{"compound": "YSc₂InN₄", "space_group": "P2/m", "system": "under biaxial strain of +2.25% in the (001) plane, other dimensions fixed", "method": "LAK", "total energy per atom referenced to zero strain [meV per atom]": 17.73, "average in-plane stress (tensile positive) [GPa]": 9.758}